DFT results

HSE06 predicts that Sr2Ga2Al2TeS7 (Cm, #8) (remark: doubtful: it includes the strain energy of another functional's geometry) has a mixing energy relative to SrGaAlTe4 and SrGaAlS4 in the P4/nbm structure of 20.85 meV atom⁻¹.